Calculated properties

α-tantalum hemicarbide; GGA-PBEsol; cell parameter a: 3.094 Å; c lattice constant: 4.924 Å; vs expt.: a = 3.1, c = 4.93 Å (hexagonal)
InMnNi2(110) surface in Fm-3m, #225, 6.3 Å film; AM05 (remark: doubtful: it includes the strain energy of another functional's geometry); surface energy: 1.85 J/m^2
S2SeZn3 in I-4m2, #119, neutral S_{Se} center, 30-atom cell; HSE06 hybrid DFT; average nearest-neighbor outward relaxation at the defect site: -0.085 Å; displacement d_max of the most displaced host atom: 0.085 Å
LuCuAl in P-62m; r²SCAN+SOC (remark: doubtful); density of states N(E) averaged over approximately E_F ± 0.2 eV: 0.414 states/eV per atom
Ga4Pt3RuY2 in P-4m2, #115, neutral Y_{i} center, 30-atom cell, from the pure elements; r2SCAN meta-GGA (remark: doubtful: it includes the strain energy of another functional's geometry); ΔE_f: 3.43 eV
HfN6Nb2Ta3 in P3m1, #156, neutral N_{i} center, 48-atom cell, from the pure elements; HSE06 hybrid DFT (remark: doubtful: it includes the strain energy of another functional's geometry); ΔE_f: 4.46 eV
Nb5WMo4 in P4/mmm; BEEF-vdW (remark: doubtful); density of states N(E) averaged over approximately E_F ± 0.2 eV: 0.665 states/eV per atom
C2PtU2 in I4/mmm, #139, Zr_{U} center, 1 in 10; DFT-LDA; density of states N(E) averaged over approximately E_F ± 0.4 eV: 1.761 states/eV per atom; near-E_F spin polarization: 39.78 %; total magnetic moment per cell: 8.489 Bohr magnetons; largest on-site spin moment: 0.781 Bohr magnetons